* Li4NbO4 (#87): r2SCAN meta-GGA (remark: has imaginary modes; may be too low, without LO-TO splitting) highest phonon frequency 764 cm-1